{"formula": "bare TiN(100)", "case": "surface Ti atom (bonded to 5 N, and to O of the adsorbate; 0.1 Å above the adsorbate-free surface's top heavy atom) beside reacted SOCl2 (split into OS (on Ti) and 2 × Cl (on Ti)), coverage 0.86 per nm²", "xc": "r2SCAN+rVV10", "remark": "other products may be lower", "d_min(Ti–N) [Å]": 2.14, "longest Ti–N bond length [Å]": 2.26, "titanium–oxygen bond distance to the adsorbate [Å]": 1.86}